At the dielectric-dependent r2SCAN hybrid on r2SCAN geometries level, the perfect 0° (screw) dislocation in GaAs (space group F-43m) (Burgers vector 1/2⟨110⟩, line along ⟨110⟩, core structure: shuffle set, in the middle of a six-membered ring, dipole array with cores 20 Å apart) (remark: the same calculation in HSE06 missed its lab check) shows an energy of the highest occupied state above the bulk valence band maximum, for a bulk band gap of 1.37 eV of 0.18 eV and a lowest empty electronic level referenced to the bulk Ev (Eg,bulk = 1.37 eV) of 1.07 eV.